DFT results

- HfB2 (P6/mmm), O_{i} migration, ∥ [001] (fastest axis), P_O2 = 1 bar, hypothetical dilute solid solution with no compound formed: RPBE + harmonic transition-state theory on rescaled r2SCAN geometries and vibrations (remark: not checked against measurements) base-10 logarithm of the permeability in atoms per meter per second at 100 °C -26.3, base-10 logarithm of the permeability in atoms per meter per second at 400 °C -6.5, base-10 logarithm of the permeability in atoms per meter per second at 800 °C 2.7
- Pt (Fm-3m), S_{i} migration, p(H2S) = p(H2) = 1 bar, assuming a dilute solution and no compound formation: RPBE + harmonic transition-state theory on rescaled r2SCAN geometries and vibrations (remark: not checked against measurements; run without spin, though r2SCAN would give the crystal moments; the small cell strains the interstitial, raising its energy; the small cell strains the saddle, raising its energy) base-10 logarithm of the permeability in atoms per meter per second at 100 °C -28.3, base-10 logarithm of the permeability in atoms per meter per second at 400 °C -6.9, base-10 logarithm of the permeability in atoms per meter per second at 800 °C 3.1
- V2N (P-31m), O migration by the interstitial mechanism, in the fastest direction, within the (001) plane, under 1 bar of O2, as if the solution stayed dilute and no compound formed: r2SCAN+rVV10 + harmonic transition-state theory on rescaled r2SCAN geometries and vibrations (remark: not checked against measurements; one saddle of the network is mostly a move of host atoms, with an assumed prefactor; beyond the dilute limit, so only a formal value) base-10 logarithm of the permeability in atoms per meter per second at 100 °C 29.6, base-10 logarithm of the permeability in atoms per meter per second at 400 °C 24.1, base-10 logarithm of the permeability in atoms per meter per second at 800 °C 21.6
- PtAl2 (Fm-3m), P migration by the interstitial mechanism, at rest P takes a site of Pt and pushes that atom out, under 1 bar each of PH3 and H2, as if the solution stayed dilute and no compound formed: RPBE + harmonic transition-state theory on rescaled r2SCAN geometries and vibrations (remark: not checked against measurements; the lowest interstitial has a host atom off its site, which may take a high barrier to reach; in the undisturbed crystal it would dissolve less, bind to vacancies much more strongly and perhaps move faster; reaching this path from the most stable site may cost more) base-10 logarithm of the permeability in atoms per meter per second at 100 °C -5.3
- Mo3Al (Pm-3n), P_{i} migration, p(PH3) = p(H2) = 1 bar, assuming a dilute solution and no compound formation: r2SCAN + harmonic transition-state theory (remark: not checked against measurements) base-10 logarithm of the permeability in atoms per meter per second at 100 °C -37.9, base-10 logarithm of the permeability in atoms per meter per second at 400 °C -10.7, base-10 logarithm of the permeability in atoms per meter per second at 800 °C 2.0
- CoSi (P2_13), Br_{i} migration, path through substitutional Br formed by Co kick-out, HBr/H2 atmosphere with 1 bar of each gas, ideal dilute behaviour assumed, compound formation excluded: r2SCAN + harmonic transition-state theory (remark: not checked against measurements; the small cell strains the interstitial, raising its energy; the small cell strains the saddle, raising its energy; one saddle of the network is mostly a move of host atoms, with an assumed prefactor; an unconverged hop may be higher) base-10 logarithm of the permeability in atoms per meter per second at 100 °C -155.1, base-10 logarithm of the permeability in atoms per meter per second at 400 °C -78.7, base-10 logarithm of the permeability in atoms per meter per second at 800 °C -43.3
- Ni3Si (Pm-3m), P migration by the interstitial mechanism, on the way P takes a site of Ni and pushes that atom out, under 1 bar each of PH3 and H2, as if the solution stayed dilute and no compound formed: PBEsol + harmonic transition-state theory on rescaled r2SCAN geometries and vibrations (remark: not checked against measurements; the small cell strains the interstitial, raising its energy; the small cell strains the saddle, raising its energy; one saddle of the network is mostly a move of host atoms, with an assumed prefactor; one hop wasn't confirmed by a DFT saddle, so a barrier may be higher) base-10 logarithm of the permeability in atoms per meter per second at 100 °C -20.0, base-10 logarithm of the permeability in atoms per meter per second at 400 °C -0.9, base-10 logarithm of the permeability in atoms per meter per second at 800 °C 8.1
- Ti5Si3 (P6_3/mcm), F_{i} migration, along [001], the fastest diffusion direction, p(HF) = p(H2) = 1 bar, assuming a dilute solution and no compound formation: RPBE + harmonic transition-state theory on rescaled r2SCAN geometries and vibrations (remark: not checked against measurements; beyond the dilute limit, so only a formal value) base-10 logarithm of the permeability in atoms per meter per second at 100 °C 6.2, base-10 logarithm of the permeability in atoms per meter per second at 400 °C 11.0, base-10 logarithm of the permeability in atoms per meter per second at 800 °C 13.3
- NbSi2 (P6_222), P_{i} migration, P kicks out Si and occupies its site en route, parallel to [001], the direction of fastest transport, in 1 bar PH3 + 1 bar H2, dilute-solution approximation, ignoring compound precipitation: PBEsol + harmonic transition-state theory on rescaled r2SCAN geometries and vibrations (remark: not checked against measurements; one saddle of the network is mostly a move of host atoms, with an assumed prefactor) base-10 logarithm of the permeability in atoms per meter per second at 100 °C -24.4, base-10 logarithm of the permeability in atoms per meter per second at 400 °C -3.5, base-10 logarithm of the permeability in atoms per meter per second at 800 °C 6.3
- TiAl3 (I4/mmm), P migration by the interstitial mechanism, on the way P takes a site of Al and pushes that atom out, in the fastest direction, along [001], under 1 bar each of PH3 and H2, as if the solution stayed dilute and no compound formed: RPBE + harmonic transition-state theory on rescaled r2SCAN geometries and vibrations (remark: not checked against measurements) base-10 logarithm of the permeability in atoms per meter per second at 100 °C -13.6, base-10 logarithm of the permeability in atoms per meter per second at 400 °C 3.0, base-10 logarithm of the permeability in atoms per meter per second at 800 °C 10.9